Computed values

Calculations on Sb on N's site in Nb2N (space group P-31m) (the lowest of the inequivalent sites) with r²SCAN yield a Sb Bader charge of -1.10 e, a Sb magnetic moment of 0 μB, a relaxation volume of 25.8 Å^3, a minimum Sb-Nb distance of 2.54 Å and a minimum Sb-N distance of 3.15 Å. Calculations on the band of the antisymmetric C-H stretch of CH3 bonded to C (2 modes per cell) at the reacting site after the step Ge-H* + Hf(NEtMe)4 → Ge-NEtMe* + HfH(NEtMe)3 on Ge(100)-(2×1), with one H on each dimer atom (1.3 nm² cell) with PBEsol (remark: the product may have lower forms) yield a mean internuclear distance r of the bonds taking part in the stretch of 1.103 Å. Calculations on ZrO2 (polar orthorhombic Pca2₁) doped with La on 6.25% of the cation sublattice and charge-balanced by vacancies on 1.56% of O sites ((001) layer under equibiaxial strain of -1%, one Zr30La2O63 special quasi-random cell, domain-wall-free switching through Pbcm with oxygen displaced across the cation layers) with HSE06 on r²SCAN+rVV10 geometries yield a calculated energy gap (at the transition state) of 4.84 eV. With r²SCAN with HSE06 band edges, we obtain for a Rh substitutional on B in zincblende boron phosphide (space group F-43m) (remark: less sure for a partly filled d or f shell) a trap level Et − Ev (+2/+1) of 0.34 eV and a trap depth Ec − Et (+2/+1) of 1.62 eV. With HSE06-D3(BJ)//r²SCAN+rVV10, we obtain for the etch step *PH2 + *PH → *P + PH3(g) (PH3 forming from PH2 and a neighbouring PH; once the site has reacted with 3 HCl) on bare InP(110) surface (simulation cell with a 1.47 nm² cross-section parallel to the surface) (remark: not checked against measurements; a higher saddle may lie on the way; the initial surface may have a lower form; the reference surface relaxed to a lower form; the saddle covers only a later part of the step; the saddle covers only part of the step) a reverse barrier height referenced to the adsorbed products of 0.27 eV. Calculations on a surface N atom (bonded to 2 Si, and to Si of the adsorbate; 0.3 Å below the adsorbate-free surface's top heavy atom) beside reacted SiH3(NMe2) (split into C2H8NSi (on N and Si) and H (on Si)) on bare β-Si3N4(0001) (coverage 0.67 per nm²) with HSE06 ΔSCF on r²SCAN+rVV10 geometries (remark: its lab check passed, but had no case like this; the surface is metastable, as it has a lower form; other products may be lower) yield a N 1s core-level binding energy (CLBE, from the surface's pre-adsorption vacuum level, aligned to one measured peak) of 403.47 eV and a N 1s BE shift from the substrate signal of 0.81 eV. With ωB97X-D3(BJ), we obtain for gaseous TiCl3(dmp)⁻ (doublet, anion of: trichloro(3-dimethylaminopropyl)titanium) a θ(C–Ti–N) of 77 deg, a smallest chlorine–titanium–chlorine angle of 99 deg, a largest Cl–Ti–Cl bond angle of 113 deg, a smallest ∠(Cl–Ti–N) of 85 deg and a widest Cl–Ti–N angle of 164 deg. Calculations on the reaction Rh(EtCp)(chd)* → Rh(cyclo[CH2CHCHCHCHCH])(EtCp)* + H* on Rh(211) precovered with 7.3 CO per nm² (1.78 nm² cell, chd: 1,3-cyclohexadiene) with r²SCAN+rVV10//rev-vdW-DF2 (remark: the same calculation in rev-vdW-DF2 missed its lab check on clean surfaces' barriers; the barrier may be far too high, as the path may not begin at the reactant's lowest pose; the barrier may be too low, as DFT didn't follow the whole path; the slab's lower magnetic state isn't used) yield an activation energy from the adsorbed reactant of 1.70 eV and an apparent activation energy relative to the gas-phase reactant of -1.52 eV.